DFT results

transition-state theory on optB88-vdW//r²SCAN+rVV10 gives the reaction OH* + nPrCOOH → C4H7O2* + H2O (nPrCOOH = butanoic acid) on methyl-terminated amorphous SiO2 with residual OH (2.8 Si-CH3 and 1.4 OH per nm²), a model of SiOCH (1.45 nm² slab cell, gas phase at 10 Pa) (remark: r2SCAN+rVV10 missed its lab check on sticking probabilities; one patch of a glass that a learned potential made; the slab may have a lower form) a log10(r_net / s⁻¹) per site at 150 °C, competing reactions neglected of 1.4, a log10(r_net / s⁻¹) per site at 250 °C, competing reactions neglected of 0.8, a log10(r_net / s⁻¹) per site at 350 °C, competing reactions neglected of 0.4 and a log10(r_net / s⁻¹) per site at 450 °C, competing reactions neglected of 0.2.